First-principles data

polar orthorhombic (Pca21) HfO2 with Si on 6.25% of the cation sites and Ti on 6.25% of the cation sites, stress-free, one quasi-random Hf28Si2Ti2O64 cell
functional: r2SCAN+rVV10
remark: not checked against measurements; the polar phase is strongly distorted; uncertain, as one strain is very soft
Hill bulk modulus: 168 GPa
Hill shear modulus: 72 GPa